Simulation summary

Cu<sub>2</sub>O(111) (clean surface), N atom (bonded to 2 C, and to Cu of the surface) of intact adsorbed pyridine, surface concentration Γ = 0.81 nm⁻² / PBEsol ΔSCF on r2SCAN+rVV10 geometries (remark: not checked against measurements; another termination may be more stable; the surface is metastable, as it has a lower form; includes a rearrangement of the slab; less sure, as electrons probably drifted into a level that the hole pulls down) / N 1s core-level shift vs. N bonded to 2 C in gas-phase pyridine: 0.83 eV
Fe adatom on freestanding h-BN (monolayer) with a four-atom pore, made by removing one N and its three neighbours, with each of the 6 rim atoms capped by a single H, at the saddle point for penetration through the sheet / r2SCAN+rVV10 / minimum Fe–H distance: 2.09 Å